We ran SOGGA on the (010) surface of In2Al3P3As2 in Cm (4.0 Å film) (remark: doubtful: it includes the strain energy of another functional's geometry) and found that its surface energy is 0.65 J/m2.
When the (0001) face of trigonal Rh7Pt2 in No. 162 (thickness t = 6.6 Å) is calculated with r²SCAN, the surface energy is 2.38 J/m2.